Simulation summary

TlTaSe3 (P63mc) by r2SCAN+rVV10 -> atomic volume 26.8 Å³/atom
Na4(N3)I3 (R-3m) by PBE -> atomic volume 27.1 Å³/atom